First-principles data

## Li2CN2 (dilithium cyanamide) (space group I4/mmm), vanadium at the Li position
r2SCAN with HSE06 band edges results
unpaired electrons (charge +2): 2
unpaired electrons (charge +1): 3
unpaired electrons (charge -1): 3
unpaired electrons (charge -2): 2

## ferroelectric orthorhombic zirconium(IV) oxide, Ag at the Zr position
r2SCAN with HSE06 band edges results
unpaired electrons (charge +1): 0.00
unpaired electrons (charge 0): 1
unpaired electrons (charge -1): 0.00
unpaired electrons (charge -2): 1
unpaired electrons (charge -3): 0.00